Simulation summary

Q: What does PET-OMat-S (machine-learned potential) give for Mn2Sb2Sc in No. 164?
A: The formation enthalpy is -0.15 eV/atom.

Q: What does AM05 give for NiPt2RuSi4 in No. 6 (under 12 GPa pressure)?
A: The DOS within ~0.2 eV of E_F is 0.325 states/eV per atom.

Task: estimate the MACE-MPA-0 (machine-learned potential) result for Hf3N5Zr2 in No. 166.
Answer: wavenumber of the lowest-lying optical phonon at the Brillouin zone centre (negative if imaginary) 70.63 cm^-1

Task: estimate the r2SCAN+rVV10 result for LiCuO2 in C2/m.
Answer: calculated direct gap E_g,dir 1.035 eV

Q: What does PBE+D3(BJ) give for Se3TeZr2 in No. 8 (+0.5% (100) biaxial strain)?
A: The average volume per atom is 25.7 Å^3/atom.

Task: estimate the r2SCAN+rVV10 result for CWZr in No. 69.
Answer: DOS within ~0.4 eV of E_F 0.487 states/eV per atom

Task: estimate the GGA-PBEsol result for PbSb2O6-type CaSb2O6 in P-31m (+2.25% uniaxial strain along [1-100], other dimensions held).
Answer: mean nearest-neighbour (NN) spacing 2.054 angstrom, distance from calcium to the closest atom in its first coordination shell 2.403 angstrom and distance from Ca to its farthest first-shell neighbor 2.431 angstrom

Q: What does LDA (VWN) give for GePb in No. 186 (+1.5% biaxial strain in (11-20), no Poisson relaxation)?
A: The DOS within ~0.2 eV of E_F is 0.207 states/eV per atom and the mean carrier speed at the Fermi energy is 4.837 10⁵ m/s.

Q: What does GGA-PBEsol give for SnGeSi4 in Imm2 (+0.5% biaxial strain in the (001) plane)?
A: The average volume per atom is 22.7 Å^3/atom.

Task: estimate the GGA-PBE result for BCr6Ni2Ru4 in No. 227.
Answer: formation enthalpy 0.24 eV/atom

Task: estimate the PBE+D3(BJ) result for AsFeNSb in No. 160 (remark: doubtful).
Answer: crystal density 7.356 g/cm³, mean nearest-neighbour (NN) spacing 2.317 angstrom, length of lattice vector a 3.078 angstrom, lattice parameter c 21.99 angstrom and mean bond length between the Fe site and its 3 nearest neighbours 1.863 angstrom

Task: estimate the PET-OMat-S (machine-learned potential) result for HfV3Si3Ge in Pm.
Answer: formation enthalpy -0.40 eV/atom

Task: estimate the GGA-PBE result for AuGaSTe in No. 39 (remark: doubtful: it includes the strain energy of another functional's geometry).
Answer: formation enthalpy -0.22 eV/atom

Task: estimate the GGA-PBE result for CNNbW in No. 25.
Answer: average volume per atom 10.8 Å^3/atom

Task: estimate the GGA-PBEsol result for AlAsGa2P2 in No. 156 (under 4 GPa pressure).
Answer: length of lattice vector a 3.843 angstrom, lattice parameter c 9.425 angstrom, crystal density 4.178 g/cm³, mean nearest-neighbour (NN) spacing 2.338 angstrom, distance from arsenic to the closest atom in its first coordination shell 2.382 angstrom and distance from As to its farthest first-shell neighbor 2.410 angstrom

Task: estimate the r²SCAN result for Ge2SeSn2Te3 in No. 8 (+1.5% uniaxial strain parallel to [001]).
Answer: harmonic average of the effective mass of holes over crystal directions 0.282 mₑ